DFT results

Calculations on STa6Te3 (space group Amm2) (-2% strain applied along the [010] axis) with r2SCAN+D3(BJ) yield a calculated band gap of 0.00 eV.